GGA-PBEsol gives LaYCd₂In₂ (space group No. 156) a magnetic moment of 0.0 μB/atom.

r²SCAN gives half-Heusler TaCoSb a magnetic moment of 0.0 μB/atom.

r²SCAN gives Tl2InCrI6 (space group R-3) a magnetic moment of 0.0 μB/atom.

r²SCAN+D4 predicts that Ag2GeF6 (space group P-31m) has a magnetic moment of 0.0 μB/atom.

r²SCAN+rVV10 gives PbGeS₃ (space group No. 9) a magnetic moment of 0.0 μB/atom.

r²SCAN predicts that NaAuTe (space group No. 11) has a magnetic moment of 0.0 μB/atom.

r²SCAN+rVV10 gives HgGa₂Se₂ (space group No. 187) a magnetic moment of 0.0 μB/atom.

GGA-PBEsol gives AcGa₂ (space group No. 191) a magnetic moment of 0.0 μB/atom.

r²SCAN predicts that PtRhO₄ (space group No. 65) (remark: the magnetic order is undecided) has a magnetic moment of 0.1 μB/atom.

r²SCAN+rVV10 predicts that CaZnPCl (space group No. 186) has a magnetic moment of 0.0 μB/atom.

r²SCAN+rVV10 gives KHCl₂ (space group No. 58) a magnetic moment of 0.0 μB/atom.

r²SCAN+rVV10 predicts that KCdP (space group P4/nmm) has a magnetic moment of 0.0 μB/atom.